Al4B6O15 [R3]
functional: DFT (r2SCAN)
theoretical direct band gap: 6.76 eV